## TiN(111), with a full layer of NH in the places of the next N, surface Ti atom (bonded to 3 N, and to O of the adsorbate; 0.7 Å above the adsorbate-free surface's top heavy atom) beside intact adsorbed OH, coverage 1.08 per nm²
PBEsol ΔSCF on r2SCAN+rVV10 geometries results
remark: its lab check passed, but had no case like this; an idealized termination; a bond of the surface opens
Ti 2p3/2 chemical shift referenced to the substrate's own Ti 2p3/2 line: 0.86 eV

## hydroxylated anatase TiO<sub>2</sub>(001) at a terminal OH coverage of 4.7 nm⁻², Ti atom (bonded to 4 Cl, and to O of the surface) of intact adsorbed TiCl4, at a coverage of 0.78/nm²
HSE06 ΔSCF on r2SCAN+rVV10 geometries results
remark: not checked against measurements; the real surface's full reconstruction is left out; a bond of the surface opens; less sure, as electrons probably drifted into a level that the hole pulls down; less sure for a transition metal in a compound
XPS chemical shift of Ti 2p3/2 vs. Ti bonded to 4 Cl in TiCl<sub>4</sub>(g): -1.19 eV

## clean C54 TiSi<sub>2</sub>(001) surface, surface Ti atom (bonded to 8 Si, and to Al of the adsorbate; level with the adsorbate-free surface's top heavy atom) beside reacted AlHMe2 (split into C2H6Al (on Si and Ti) and H (on Si and Ti)), at a coverage of 0.64/nm²
r2SCAN ΔSCF on r2SCAN+rVV10 geometries results
remark: its lab check passed, but had no case like this; the thin slab distorts; the surface is metastable, as it has a lower form; other products may be lower
Ti 2p3/2 chemical shift referenced to the substrate's own Ti 2p3/2 line: 0.60 eV
initial-state Ti 2p3/2 chemical shift referenced to the substrate signal: 0.98 eV
final-state contribution to the Ti 2p3/2 core-level shift relative to the substrate peak: -0.38 eV